DFT results

shorted metal-ferroelectric-metal structure of Pca2_1 Hf<sub>0.5</sub>Zr<sub>0.5</sub>O<sub>2</sub>(001) with Hf(0001) as top and bottom electrodes, 8 cation planes thick, ordered alloy, hcp Hf strained to fit the film, abrupt single-domain model, polarization counted from cubic fluorite, at the interface that the polarization points away from
functional: r2SCAN+rVV10
remark: not checked against measurements; the electrode is strained by up to 5.1%
areal density of contacts from the film's Zr to the electrode's Hf: 13.9 per nm²
shortest length of contacts from the film's Zr to the electrode's Hf: 3.08 Å
mean length of contacts from the film's Zr to the electrode's Hf: 3.57 Å